Calculated properties

According to DD-RSH-CAM + a hydrogenic model with r²SCAN's band mass, a S-for-Sb substitution in zinc-blende InSb [F-43m, cubic] (remark: an unsure finite-size correction; spin-orbit coupling matters here, and is left out; this method missed its lab check) has a transition level above valence band (+1/0) of 0.44 eV and a transition level below conduction band (+1/0) of 0.00 eV.
At the dielectric-dependent range-separated hybrid r²SCAN level, Ga on S's site in free-standing monolayer GaS (remark: such values missed their lab check) shows a transition level above valence band (0/-1) of 2.29 eV, a transition level below conduction band (0/-1) of 2.00 eV and a transition level relative to the vacuum level (0/-1) of -5.04 eV.
According to DD-r²SCAN, S on O's site in monoclinic ZrO2 [P21/c] (in its lowest form at each charge) (remark: not checked against measurements) has a transition level above valence band (+2/0) of 2.44 eV, a pressure coefficient of the transition level's height above the valence band (+2/0) of -14 meV/GPa and a pressure coefficient of the transition level's depth below the conduction band (+2/0) of 16 meV/GPa.
At the HSE06 level, Cr on Zr's site in HfZrO4 [P21] (an ordered alloy) (remark: less sure for a partly filled d or f shell; the host's gap may be too narrow; this method missed its lab check) shows a transition level above valence band (+2/+1) of 0.33 eV, a transition level below conduction band (+2/+1) of 5.42 eV, a transition level above valence band (+1/0) of 1.06 eV, a transition level below conduction band (+1/0) of 4.69 eV, a transition level above valence band (0/-1) of 1.65 eV and a transition level below conduction band (0/-1) of 4.09 eV.
According to HSE06, the O interstitial in wurtzite CdSe (remark: a lower state may be missing; spin-orbit coupling matters here, and is left out; this method missed its lab check) has a transition level above valence band (+1/0) of 0.27 eV and a transition level below conduction band (+1/0) of 1.32 eV.
According to HSE06, Ir on Pt's site beside a vacancy of S in free-standing monolayer 1T-PtS2 (remark: such values missed their lab check) has a transition level above valence band (+1/0) of 0.43 eV, a transition level below conduction band (+1/0) of 2.26 eV, a transition level relative to the vacuum level (+1/0) of -6.59 eV, a transition level above valence band (0/-1) of 1.55 eV, a transition level below conduction band (0/-1) of 1.14 eV and a transition level relative to the vacuum level (0/-1) of -5.46 eV.
At the HSE06 level, a H-for-As substitution in CuAu-ordered AlGaAs2 [P-4m2, tetragonal] (an ordered alloy) shows a transition level above valence band (+2/0) of 0.71 eV, a transition level below conduction band (+2/0) of 1.13 eV, a transition level above valence band (0/-2) of 1.35 eV and a transition level below conduction band (0/-2) of 0.50 eV.
At the r²SCAN level, the H interstitial paired with a Sr-for-Hf substitution in baddeleyite-type HfO2 (net spin 0 μB at charge +1 and 1 μB at charge 0) (remark: one charge is never the lowest (negative U); this method missed its lab check) shows a transition level above valence band (+1/0) of 0.01 eV and a transition level below conduction band (+1/0) of 4.58 eV.
According to r²SCAN+rVV10 + spin-orbit coupling, Nb on Mo's site beside O on S's site in free-standing monolayer 2H-MoS2 (remark: such values missed their lab check) has a transition level above valence band (+1/0) of -0.26 eV, a transition level below conduction band (+1/0) of 1.99 eV, a transition level relative to the vacuum level (+1/0) of -6.38 eV, a transition level above valence band (0/-1) of 0.60 eV, a transition level below conduction band (0/-1) of 1.12 eV and a transition level relative to the vacuum level (0/-1) of -5.52 eV.
According to r²SCAN+rVV10 with HSE06 band edges, B on P's site in zinc-blende InP [F-43m] has a transition level above valence band (-1/-2) of 0.67 eV and a transition level below conduction band (-1/-2) of 0.74 eV.
At the r²SCAN with HSE06 band edges level, a Pb-for-Ga substitution in beta-Ga2O3 [C2/m, monoclinic] (on the 4i site with 6 O neighbours at a mean 2.00 Å) (remark: spin-orbit coupling matters here, and is left out; a charge may not be stable; the host's gap may be too narrow; this method missed its lab check) shows a transition level above valence band (+1/0) of 3.32 eV, a transition level below conduction band (+1/0) of 0.88 eV, a transition level above valence band (0/-1) of 3.39 eV and a transition level below conduction band (0/-1) of 0.81 eV.
According to r²SCAN+rVV10 with HSE06 band edges, the Fe interstitial in h-BN (remark: a lower state may be missing; less sure for a partly filled d or f shell; a charge may not be stable; the host's gap may be too narrow) has a transition level above valence band (0/-1) of 5.51 eV and a transition level below conduction band (0/-1) of 0.00 eV.
At the G₀W₀@r²SCAN + r²SCAN+rVV10 relaxation energies level, a F-for-P substitution in In4AsP3 [P-43m, cubic] (an ordered alloy) (remark: not converged with the cell's size; not checked against measurements) shows a transition level above valence band (+2/0) of 0.47 eV.
At the HISS level, Ge on Si's site in β-Si3N4 [P63/m] (net spin 0 μB at charge 0 and 1 μB at charge -1) (remark: one charge is never the lowest (negative U); this method missed its lab check) shows a transition level above valence band (0/-1) of 6.37 eV and a transition level below conduction band (0/-1) of 0.25 eV.
At the r²SCAN with HSE06 band edges level, Li at a substitutional site in diamond cubic Si shows a transition level above valence band (+1/0) of 0.27 eV, a transition level below conduction band (+1/0) of 0.87 eV, a transition level above valence band (0/-1) of 0.71 eV and a transition level below conduction band (0/-1) of 0.43 eV. Measurements on Si (Fd-3m) find a defect level below the conduction band of 0.033 eV (for Li, shallow donor).
At the dielectric-dependent range-separated hybrid r²SCAN level, Ti on Mo's site in free-standing monolayer 2H-MoSe2 (remark: such values missed their lab check) shows a transition level above valence band (-1/-2) of 1.87 eV, a transition level below conduction band (-1/-2) of 0.57 eV and a transition level relative to the vacuum level (-1/-2) of -4.12 eV.
According to r²SCAN+rVV10 + spin-orbit coupling, an adatom of Al on free-standing monolayer 2H-WSe2 (remark: such values missed their lab check) has a transition level above valence band (+1/0) of 0.99 eV, a transition level below conduction band (+1/0) of 0.42 eV, a transition level relative to the vacuum level (+1/0) of -4.10 eV, a transition level above valence band (0/-1) of 1.70 eV, a transition level below conduction band (0/-1) of -0.29 eV and a transition level relative to the vacuum level (0/-1) of -3.39 eV.
At the HSE06 level, a Pt-for-Y substitution in bixbyite Y2O3 (on the 24d site with 6 O neighbours at a mean 2.28 Å) (remark: spin-orbit coupling matters here, and is left out; less sure for a partly filled d or f shell; a charge may not be stable; the host's gap may be too narrow) shows a transition level above valence band (+1/0) of 2.53 eV, a transition level below conduction band (+1/0) of 3.12 eV, a transition level above valence band (0/-1) of 2.53 eV and a transition level below conduction band (0/-1) of 3.12 eV.
At the DD-RSH-CAM level, Nb on C's site in 3C-SiC [F-43m] (remark: a less sure level; less sure for a partly filled d or f shell; a charge may not be stable) shows a transition level above valence band (+3/+2) of 0.72 eV, a transition level below conduction band (+3/+2) of 1.73 eV, a transition level above valence band (+2/+1) of 0.86 eV and a transition level below conduction band (+2/+1) of 1.58 eV.
At the HSE06 level, Fe on W's site in free-standing monolayer 2H-WS2 (remark: a charge is only barely stable; such values missed their lab check) shows a transition level above valence band (+1/0) of 0.02 eV, a transition level below conduction band (+1/0) of 2.34 eV and a transition level relative to the vacuum level (+1/0) of -6.09 eV.
According to r²SCAN+rVV10, S-site P in free-standing 1T-HfS2 single layer (remark: one charge is never the lowest in HSE06 (negative U); such values missed their lab check) has a transition level above valence band (+1/0) of 0.28 eV, a transition level below conduction band (+1/0) of 1.34 eV, a transition level relative to the vacuum level (+1/0) of -6.43 eV, a transition level above valence band (0/-1) of 0.47 eV, a transition level below conduction band (0/-1) of 1.16 eV and a transition level relative to the vacuum level (0/-1) of -6.24 eV.
According to dielectric-dependent range-separated hybrid r²SCAN, Se-site N in free-standing 1T-SnSe2 single layer (remark: the defect holds the carrier little better than the perfect sheet does; such values missed their lab check) has a transition level above valence band (+2/+1) of 0.03 eV, a transition level below conduction band (+2/+1) of 2.33 eV and a transition level relative to the vacuum level (+2/+1) of -7.02 eV.
According to HSE06, the Ru interstitial in AlIn3As4 [P-43m, cubic] (an ordered alloy) (remark: a lower state may be missing; spin-orbit coupling matters here, and is left out; less sure for a partly filled d or f shell; this method missed its lab check) has a transition level above valence band (+1/0) of 0.67 eV and a transition level below conduction band (+1/0) of 0.36 eV.
According to r²SCAN with HSE06 band edges, Y at a substitutional site in C [Fd-3m, cubic] (remark: a charge may not be stable; not converged with the cell's size; an unsure finite-size correction; less sure for a partly filled d or f shell; the host's gap may be too narrow; this method missed its lab check) has a transition level above valence band (+2/+1) of 0.29 eV and a transition level below conduction band (+2/+1) of 5.00 eV.
At the G₀W₀@r²SCAN + r²SCAN relaxation energies level, a Ba-for-Ge substitution in zinc-blende GeSi (remark: not converged with the cell's size; not checked against measurements) shows a transition level above valence band (0/-1) of 0.65 eV.
At the DD-RSH-CAM level, a P-for-O substitution in WO3 [P2_1/c, monoclinic] (on the 4e site with 2 W neighbours at a mean 1.97 Å) (remark: a lower state may be missing; not converged with the cell's size; this method missed its lab check) shows a transition level above valence band (+3/+2) of 3.43 eV and a transition level below conduction band (+3/+2) of 0.46 eV.
According to r²SCAN, an Au-for-Ga substitution in ZnGaInO4 [P2/m, monoclinic] (with its cations ordered, in its lowest form at each charge) (remark: not checked against measurements) has a transition level above valence band (+1/0) of 0.02 eV, a pressure coefficient of the transition level's height above the valence band (+1/0) of -6 meV/GPa and a pressure coefficient of the transition level's depth below the conduction band (+1/0) of 26 meV/GPa.
According to r²SCAN+rVV10, an adatom of Se on free-standing monolayer 1T-ZrSe2 (remark: the carrier is lower when delocalised; one charge is never the lowest in HSE06 (negative U); such values missed their lab check) has a transition level above valence band (0/-1) of 1.37 eV, a transition level below conduction band (0/-1) of -0.53 eV, a transition level relative to the vacuum level (0/-1) of -4.62 eV, a transition level above valence band (-1/-2) of 0.66 eV, a transition level below conduction band (-1/-2) of 0.18 eV and a transition level relative to the vacuum level (-1/-2) of -5.33 eV.
According to r²SCAN with HSE06 band edges, the Zn interstitial in Al7ScN8 [Cm, monoclinic] (an ordered alloy) (remark: a lower state may be missing; the host's gap may be too narrow) has a transition level above valence band (+2/0) of 3.75 eV and a transition level below conduction band (+2/0) of 1.60 eV.
At the HSE06 level, a S-for-F substitution in fluorite CaF2 (remark: the host's gap may be too narrow; not checked against measurements) shows a transition level above valence band (+3/+1) of 2.66 eV, a transition level below conduction band (+3/+1) of 6.79 eV, a transition level above valence band (+1/0) of 3.95 eV, a transition level below conduction band (+1/0) of 5.49 eV, a transition level above valence band (0/-1) of 4.78 eV and a transition level below conduction band (0/-1) of 4.66 eV.
According to DD-RSH-CAM, a Sb-for-Hf substitution in hafnon (HfSiO4) (remark: this method missed its lab check) has a transition level above valence band (+1/-1) of 4.25 eV and a transition level below conduction band (+1/-1) of 4.61 eV.
At the dielectric-dependent range-separated hybrid r²SCAN level, a vacancy of As beside a vacancy of As in free-standing monolayer arsenene (buckled honeycomb) (remark: a lower state was found; such values missed their lab check) shows a transition level above valence band (0/-1) of 2.29 eV, a transition level below conduction band (0/-1) of 0.79 eV and a transition level relative to the vacuum level (0/-1) of -4.00 eV.